Computed values

According to ωB97X-D3(BJ), the gas-phase reaction CoCp(CO) + Si(OH)2(OSiH3)2 → CoH(OSi(OH)(OSiH3)2)Cp(CO) (second reactant: a molecular model of a geminal silanol; surface modeled: silica) has a S(products) − S(reactants) at 298 K and 1 bar of -225.0 J/(mol K) and a ZPE contribution to the enthalpy of reaction of 4.3 kJ/mol. At the ωB97X-D3(BJ) level, the abstraction reaction RuCl4 + SiH3 → RuCl3 + SiH3Cl in the gas phase (remark: a ground state's spin is unsure) shows a S(products) − S(reactants) at 298 K and 1 bar of 24.7 J/(mol K) and a ZPE contribution to the enthalpy of reaction of 9.1 kJ/mol. At the ωB97X-D3(BJ) level, gas-phase abstraction from Zn(C<sub>2</sub>H<sub>5</sub>)<sub>2</sub> by atomic chlorine to form Zn(C<sub>2</sub>H<sub>4</sub>)(C<sub>2</sub>H<sub>5</sub>) and HCl shows a S(products) − S(reactants) at 298 K and 1 bar of 24.3 J/(mol K) and a ZPE contribution to the enthalpy of reaction of -19.6 kJ/mol. According to ωB97X-D3(BJ), the gas-phase abstraction PtF6 + CH3 → PtF5 + CH3F has a S(products) − S(reactants) at 298 K and 1 bar of 28.8 J/(mol K) and a ZPE contribution to the enthalpy of reaction of 16.8 kJ/mol. At the ωB97X-D3(BJ) level, gas-phase abstraction from SiH<sub>4</sub> by OH to form SiH<sub>3</sub> and H<sub>2</sub>O shows a S(products) − S(reactants) at 298 K and 1 bar of 17.5 J/(mol K) and a ZPE contribution to the enthalpy of reaction of 7.1 kJ/mol. According to ωB97X-D3(BJ), gas-phase abstraction from MoBr<sub>4</sub> by atomic hydrogen to form MoBr<sub>3</sub> and HBr has a S(products) − S(reactants) at 298 K and 1 bar of 52.0 J/(mol K) and a ZPE contribution to the enthalpy of reaction of 13.3 kJ/mol. At the ωB97X-D3(BJ) level, gas-phase abstraction from Al(CH<sub>3</sub>)<sub>2</sub>Cl by atomic hydrogen to form Al(CH<sub>2</sub>)(CH<sub>3</sub>)Cl and H<sub>2</sub> shows a S(products) − S(reactants) at 298 K and 1 bar of 15.4 J/(mol K) and a ZPE contribution to the enthalpy of reaction of -6.1 kJ/mol. At the ωB97X-D3(BJ) level, the gas-phase ligand exchange MoH2Cp2 + BCl3 → MoHCp2Cl + BHCl2 shows a S(products) − S(reactants) at 298 K and 1 bar of 12.5 J/(mol K) and a ZPE contribution to the enthalpy of reaction of 4.4 kJ/mol.